Compound  Symmetry  System  Theory  Remark  Surface energy [J/m2]
tetragonal KPb4LaSe6 (101)  I41/amd  -  r2SCAN+rVV10  -  0.4
RuAsP  Pmn21  (001) surface  r2SCAN  -  1.6
tetragonal Ag2CuTaS4 (110)  P-42m  -  r2SCAN  -  0.5
SnONH  R3m  (11-20) surface  r2SCAN+rVV10  -  1.6
tetragonal Mn2Fe3Co4 (001)  I4/mmm  -  r2SCAN  -  1.5
ullmannite-type BiIrSe (211)  -  -  r2SCAN  may be polar  1.2
hexagonal Rb3BSe3 (10-11)  P63/m  -  r2SCAN  -  0.2
rhombohedral PtCu6 (10-14)  R-3m  -  r2SCAN  -  1.7
monoclinic Rb3Ge2Br7 (010)  P21/c  -  r2SCAN+rVV10  -  0.2
monoclinic Ga2O3 (100)  -  -  r2SCAN  -  0.7
Zn2AuGaTe4  I-42m  (101) surface  r2SCAN+rVV10  perhaps lowered by a distortion  0.5
tetragonal Mg2Cd3Se5 (101)  I-4m2  -  r2SCAN+rVV10  -  0.6
orthorhombic Dy3Er3Pb2B2 (011)  Pmmm  -  r2SCAN  -  1.4
Pu2C3-type La2C3 (332)  -  -  r2SCAN  -  1.0
cubic CsHgBr3 (210)  Pm-3m  -  r2SCAN+rVV10  -  0.3
monoclinic RbTlGa2Te3 (111)  C2/m  -  r2SCAN+rVV10  -  0.4
hexagonal GaAlSi2As2 (10-11)  P63mc  -  r2SCAN+rVV10  may be polar  1.2
cubic Li2TlAl (110)  F-43m  -  r2SCAN  -  0.6
orthorhombic Li4Ag3Se (010)  Cmcm  -  r2SCAN  -  0.6
hexagonal ZnSnS2 (11-20)  P63mc  -  r2SCAN  -  0.4
rhombohedral Ag2Sn2Te3 (10-11)  R-3m  -  r2SCAN+rVV10  -  0.4
hexagonal TmGeO (10-11)  P63mc  -  r2SCAN  may be polar  1.1
α-Zn2SiO4 (21-31)  -  -  r2SCAN  -  1.1
tetragonal Li2Ti3Pd2AuIn2Al (110)  I-4m2  -  r2SCAN  -  1.7